DFT results

* Ce4Te3S4 (C2/m): r2SCAN+rVV10 shifted to the HSE06 gap static refractive index n(0) 2.43, clamped-ion dielectric permittivity ε(∞) 5.88, index of refraction at 589 nm 2.56, zero-frequency electronic birefringence Δn(0) 0.226, Δn at 589 nm 0.290, threshold energy for direct absorption of 1 per micrometer 2.75 eV
* Sr2InTaO6 (#12): r2SCAN shifted to the HSE06 gap static refractive index n(0) 1.97, clamped-ion dielectric permittivity ε(∞) 3.88, index of refraction at 589 nm 2.00, zero-frequency electronic birefringence Δn(0) 0.019, Δn at 589 nm 0.020, Abbe number 39
* RbAlP2S7 (#5): r2SCAN+rVV10 shifted to the HSE06 gap static refractive index n(0) 2.20, clamped-ion dielectric permittivity ε(∞) 4.84, index of refraction at 589 nm 2.29, zero-frequency electronic birefringence Δn(0) 0.140, Δn at 589 nm 0.174, Abbe number 18
* BT4 (BaTi4O9) (#59): r2SCAN shifted to the HSE06 gap static refractive index n(0) 2.18, clamped-ion dielectric permittivity ε(∞) 4.73, index of refraction at 589 nm 2.24, zero-frequency electronic birefringence Δn(0) 0.054, Δn at 589 nm 0.057, Abbe number 24; vs measured: refractive index = 2.41 (orthorhombic, at 589 nm, middle principal value)